Calculated properties

AuScGe (P6_3mc), at p = 15 GPa; PBE+SOC (remark: doubtful); average DOS within approximately ±0.2 eV of the Fermi level 0.194 states/eV per atom